DFT results

crystal, symmetry, case, theory, remark, E_form [eV atom⁻¹], observed
InLiO, "P4₂22, #93", -, PBE, -, -1.00, -
BP (boron phosphide), "P6̄m2, #187", -, PBEsol, -, 0.79, "BP (phase not stated): formation enthalpy = -27.6 kcal/mol (298 K, crystalline, fluorine bomb calorimetry)"
CaPdOS, "Pmmm, #47", -, PBE, -, -1.15, -
GeGa₂Te₄, "R3̄m, #166", -, r2SCAN+D3(BJ), -, -0.06, -
Cs4HfSnCl12, R-3m, -, PBE, doubtful: it includes the strain energy of another functional's geometry, -1.81, -
AgBiO₂, "C2/c, #15", -, revPBE, doubtful: it includes the strain energy of another functional's geometry, -0.61, -
AsTe, "P6₃/mmc, #194", B4-type starting model, PET-OMAD-S (machine-learned potential), -, 0.28, -
TlGaSeTe, "R3m, #160", -, LDA, doubtful: it includes the strain energy of another functional's geometry, -0.19, -
HfO2, Pca21, -, LAK, doubtful: it includes the strain energy of another functional's geometry, -3.90, HfO2 (phase not stated): formation enthalpy = -1113 kJ/mol (298 K)
ABW-type CsAlSiO₄, -, -, SevenNet-l3i5 (machine-learned potential), -, -2.80, -
La₂VMnS₆, "Fm3̄m, #225", -, PBEsol, not the ground state, -1.32, -
HfZrSnS₆, "P3m1, #156", -, LDA, doubtful: it includes the strain energy of another functional's geometry, -1.46, -
Nb₃RuCN₂, "I4mm, #107", -, LAK, doubtful: it includes the strain energy of another functional's geometry, -0.53, -
Ga₂PSb, "P4̄m2, #115", -, LDA, -, -0.22, -
InGaS₂, "P4/mmm, #123", -, PBEsol, -, -0.43, -
MnFe₃, "P4/mmm, #123", -, LAK, doubtful: it includes the strain energy of another functional's geometry, 0.29, -
Zr₂SnMoTe₈, "P2/m, #10", -, MACE-MPA-0 (machine-learned potential), not the ground state; doubtful: it includes the strain energy of another functional's geometry, -0.49, -
CsPbI₂Br, "Pmmm, #47", P21/m starting geometry, SCAN, doubtful: it includes the strain energy of another functional's geometry, -1.33, -
Ta₂SeS, "P6̄m2, #187", -, PBEsol, -, -0.61, -
Mg₃ZnO₄, "R3̄m, #166", -, MACE-MPA-0 (machine-learned potential), -, -2.48, -
TiTaGe2Si2, C2, -, LDA, doubtful: it includes the strain energy of another functional's geometry, -0.49, -
Pt2SSe3, Pm, Pm order with 33% unlike pairs, LDA, -, -0.40, -
RuCoNiSi₆, "P3m1, #156", -, vdW-DF-cx, doubtful: it includes the strain energy of another functional's geometry, -0.41, -
Al₂InGaO₆, "P6̄m2, #187", -, r²SCAN, doubtful: it includes the strain energy of another functional's geometry, -2.27, -
VPtTe4, C2/m, -, PET-OMat-S (machine-learned potential), doubtful: it includes the strain energy of another functional's geometry, -0.29, -
WMo, Cmmm, -, PBE, -, -0.01, -
CoAg, "P6₃/mmc, #194", -, MACE-MPA-0 (machine-learned potential), -, 0.45, -
51R-SiC, R3m, -, PET-OMAD-S (machine-learned potential), -, -0.27, SiC (phase not stated): formation enthalpy = -15 kcal/mol (298 K)
Mo₃Mn₃Sn₂, "Pm, #6", -, LDA, -, 0.16, -
BeCl₂ (beryllium chloride), "P3₁21, #152", -, SevenNet-l3i5 (machine-learned potential), -, -1.41, BeCl2 (phase not stated): formation enthalpy = -468.6 kJ/mol (298 K)
Y₂V₂AlSb, "Amm2, #38", -, PBE, not the ground state; doubtful: it includes the strain energy of another functional's geometry, -0.25, -
Cu₂TaCo₃, "Cm, #8", -, PBEsol, -, 0.08, -